Crystal, System, Method, Mean length of its C-Si bonds to the surface (before the kick) [Å]
"4H-SiC(0001), with one H on each top Si atom", "recoil ejection of C from the surface, kick 25° from the outward normal at a random open azimuth to the C atom, which has 4 C-Si bonds to the surface and lies 2.10 Å below the highest atom, 0.98 nm² cell at 0 K", DFT-r2SCAN, 1.88